DFT results

When the H-decorated V_Ga near the Al₂O₃/GaN(0001) interface (0.8 Å inside GaN from interface 1, Al₂O₃/GaN on the (0001) Ga face) is calculated with hybrid DFT (HSE06) (remark: one site in one model; this method missed its lab check), the Fermi-contact term A_iso for N-14, atom of highest spin density, q = +3 is 22.6 MHz.

When nitrogen on the oxygen site near the interface of a-HfO₂ on a-InGa₃Zn₂O₈ (distance to interface 1 = 0.6 Å, in a-InGa₃Zn₂O₈, nearest neighbors 1 × Ga, 1 × Hf, 1 × Zn) is calculated with hybrid DFT (HSE06) (remark: one site in one model; this method missed its lab check), the Fermi-contact term A_iso for N-14, atom of highest spin density, q = +2 is 33.6 MHz.

We ran hybrid DFT (HSE06) on near-interfacial N_i defect in a SiO₂/Si₃N₄ stack (1.2 Å from interface 1 in a-SiO₂, bonded to 1 N for q = +3 and to 3 Si for q = -3) (remark: one site in one model; the defect moves or rebonds away from this site; this method missed its lab check) and found that its Fermi-contact term A_iso for N-14, atom of highest spin density, q = -2 is 24.4 MHz.

When an interfacial N dangling bond backed by two Ga and one Al, with F added, in Si₃N₄ on the polar faces of Al₀.₂₅Ga₀.₇₅N (1.1 Å inside Al₀.₂₅Ga₀.₇₅N from interface 2, Si₃N₄/Al₀.₂₅Ga₀.₇₅N on the (0001̄) N face) is calculated with hybrid DFT (HSE06) (remark: one site in one model; this method missed its lab check), the Fermi-contact term A_iso for N-14, atom of highest spin density, q = +3 is 33.3 MHz.